First-principles data

| Compound | Symmetry | Case | Method | Remark | Result |
|---|---|---|---|---|---|
| PbSnBr4 | P4/nmm | - | rVV10 | - | hole mass (harmonic mean over directions) 1.051 m_e |
| Sn₄SSe₃ | Pm | P = 2 GPa | DFT (LDA) | doubtful | hole mass (harmonic mean over directions) 0.193 m_e |
| InAlMgO₄ | R3m | - | r2SCAN+D3(BJ)-ATM | - | hole mass (harmonic mean over directions) 2.660 m_e |
| Li₂VNbO₆ | R3 | - | DFT (r2SCAN) | - | hole mass (harmonic mean over directions) 2.057 m_e |
| K₂ClBr | R3̄m | +1% equibiaxial strain in (0001) | DFT (LDA) | - | hole mass (harmonic mean over directions) 1.398 m_e; energy relative to the unstrained cell 0.336 meV/atom; mean in-plane stress, positive in tension 0.247 GPa |
| titanium orthosilicate (TiSiO₄) | Cmmm | - | DFT (PBE) | - | hole mass (harmonic mean over directions) 1.866 m_e |
| YAlN₂ | P3m1 | - | LAK | - | hole mass (harmonic mean over directions) 1.764 m_e |
| YGa2Al3N6 | P3m1 | - | PBE+SOC | - | hole mass (harmonic mean over directions) 0.867 m_e |
| Na₄ZrCO₆ | C2 | -1.5% equibiaxial strain in (010) | DFT (LDA) | doubtful | hole mass (harmonic mean over directions) 2.869 m_e |
| Y2Ga2AlN5 | I4mm | - | DFT (PBE) | - | hole mass (harmonic mean over directions) 0.389 m_e |
| GaAlN₂ | P3m1 | -1% axial strain in the [0001] direction | MS2 | - | hole mass (harmonic mean over directions) 0.645 m_e; energy relative to the unstrained cell 1.208 meV/atom; uniaxial stress, positive in tension -3.322 GPa |
| K₂LiVS₄ | Fddd | -2% equibiaxial strain in (001) | PBEsol+U | - | hole mass (harmonic mean over directions) 1.663 m_e |
| RbAgAu6S4 | Cm | - | DFT (PBE) | - | hole mass (harmonic mean over directions) 2.112 m_e |
| GaAl₃B₂As₆ | Cm | -1.5% equibiaxial strain in (001) | DFT (PBE) | - | hole mass (harmonic mean over directions) 0.222 m_e; energy relative to the unstrained cell 4.685 meV/atom; mean in-plane stress, positive in tension -2.462 GPa |
| empressite (AgTe) | - | -2.4% equibiaxial strain in (001) | DFT (PBE) | - | hole mass (harmonic mean over directions) 0.516 m_e; energy relative to the unstrained cell 5.685 meV/atom; mean in-plane stress, positive in tension -1.388 GPa |
| In₂Ga₆Te₃Se₅ | P3m1 | P = 0.5 GPa | PBE+D3(BJ) | - | hole mass (harmonic mean over directions) 0.110 m_e |